r2SCAN-D4//ωB97X-D3(BJ) gives the Cl-loss channel forming ZrOCl⁻ in DEA to gaseous ZrOCl$_2$ (remark: not checked against measurements) a thermodynamic energy threshold E$_{thr}$ at 0 K of 3.56 eV. PBE0-D3(BJ)//ωB97X-D3(BJ) gives the gas-phase dissociative electron attachment e⁻ + Zn(OH)(Me-amd) → Zn(OH) + Me-amd⁻ (Me-amd: N,N'-dimethylacetamidinato) (remark: not checked against measurements) a thermodynamic energy threshold E$_{thr}$ at 0 K of 1.93 eV.